Calculated properties

According to r²SCAN, Pd6Sn2Si (10-10) in P-62m (6.0 Å thick layer) has a work function φ of 4.59 eV.
According to r²SCAN, a 2D form of V2CS2 in P-3m1 (3L) has a work function φ of 5.60 eV.
At the LDA level, TiNiGe (010) in Pnma (7.4 Å thick layer) shows a work function φ of 4.39 eV.
According to optB88-vdW, Pt2ZnSi2 (110) in C2/m (12.4 Å thick layer) (remark: doubtful: the cells may differ in a second way, such as a distortion that only some of them made, so their differences needn't come from the stated change) has a work function φ of 4.91 eV.
At the HSE level, ScPd7Ge2 (100) in I4/mmm (6.0 Å thick layer) shows a work function φ of 4.51 eV.
At the r2SCAN+SOC level, the (100) surface of Mg2IrSi2 in P4/mbm (9.3 Å film) shows a work function φ of 3.96 eV.
At the r²SCAN level, Pd5CuIn4 (110) in P4/mmm (6.8 Å thick layer) shows a work function φ of 4.57 eV.
According to HSE, Y3Au2Zn (110) in P4/mmm (7.5 Å thick layer) has a work function φ of 3.43 eV.
According to r²SCAN, TiNbSb (100) in I4mm (7.0 Å thick layer) has a work function φ of 3.79 eV.
According to GGA-PBEsol, BaGa5 (11-20) in P6/mmm (9.1 Å thick layer) has a work function φ of 3.31 eV.
At the LDA level, MgRuIrSn (110) in F-43m (8.9 Å thick layer) shows a work function φ of 4.54 eV.
At the r²SCAN level, IrCu3 (100) in P4/nmm (5.4 Å thick layer) shows a work function φ of 4.71 eV.